First-principles data

UOs4B4 (uranium osmium boride) in I4_1/acd, No. 142
functional: DFT-r2SCAN
number of electrons in occupied 2p states per B atom: 2.5
occupied B 2p band center relative to the Fermi level: -5.38 eV

Ca4PdAg3 intermetallic in Pmm2, No. 25
functional: DFT-r2SCAN
elastic constant C44: 23.5 GPa
elastic constant C55: 16.1 GPa
elastic constant C66: 24.1 GPa

Li4NbO4 (lithium niobium oxide) in I4/m, No. 87
functional: DFT-r2SCAN
G-modulus: 41.7 GPa
Young's modulus (Y): 107 GPa
ν: 0.28
calculated density: 3.22 g/cc
bulk modulus: 80.5 GPa
elastic anisotropy (universal index): 0.88

PdPt4Sb2 (palladium platinum antimonide) in P4/mmm, No. 123
functional: DFT-r2SCAN
atomic volume: 17.7 Å^3/atom

SrNiPtSi2 (strontium nickel platinum silicide) in I-4m2, No. 119
functional: DFT-r2SCAN
N(E_F) including spin-orbit coupling: 0.55 per eV per atom

CePr3Pm2N6 (cerium praseodymium promethium nitride) in C2/m, No. 12
functional: DFT-r2SCAN
D(E_F): 0.23 per eV per atom

CsAt2 in I4/mmm
functional: r²SCAN+rVV10
electron effective mass in the ab plane: 1.8 m_e
electron effective mass along c: 0.21 m_e

Y5GeSe4 in I4/m, No. 87
functional: DFT-r2SCAN
intraband plasma frequency: 4.73 eV
√⟨v_F²⟩: 7.40 ×10⁵ m/s
product of resistivity and mean free path: 16.8 ×10⁻¹⁶ Ω m²
min. plasma freq.: 4.55 eV
highest plasma frequency ω_p in any direction: 5.08 eV
product of bulk resistivity and mean free path (ρ_0λ) along the optimal axis: 15.0 ×10⁻¹⁶ Ω m²

B2 ZnAg
functional: DFT-r2SCAN
D(E_F): 0.23 per eV per atom

Y2SeS2 in Immm, No. 71
functional: r²SCAN+rVV10
m_e*: 0.48 m_e

Sm3MnAlS7 (samarium manganese aluminum sulfide) in P6_3, No. 173
functional: DFT-r2SCAN
total magnetic moment without the 4f contribution: 0.00 μB per formula unit

SrLa5In6 intermetallic in Immm, No. 71
functional: DFT-r2SCAN
formation enthalpy: -0.62 eV atom⁻¹